Computed values

HSE06+D3(BJ) run on monoclinic Hf₂TaReS₄Se₄ (space group No. 12) finished: theoretical band-gap energy = 0.0 eV
HSEsol run on In2GaP2Sb (space group I-4m2) finished: theoretical band-gap energy = 0.7 eV
HISS run on tetragonal Mg₄Mn₄Si₃Ge (space group No. 107), +1% [110] uniaxial strain (remark: not the ground state) finished: theoretical band-gap energy = 0.0 eV
r2SCAN meta-GGA run on Zr6PtSi2 (space group P-62m) finished: theoretical band-gap energy = 0.0 eV